Computed values

hexagonal gallium(III) nitride, calcium atom occupying a gallium lattice site, charge +1, spin 1, about Cs symmetry, nucleus: Ga with 4 N at 1.92 to 1.96 Å, 1.96 Å from the atom with the most spin, mean of 4 alike / r2SCAN on HSE06 geometries (remark: the isotropic part lacks core polarization; in a test radical the isotropic part was over 25% off the all-electron value) / Fermi contact term for ⁶⁹Ga: -45.0 MHz / axial hyperfine coupling constant b of ⁶⁹Ga (with A∥ = a + 2b): 1.24 MHz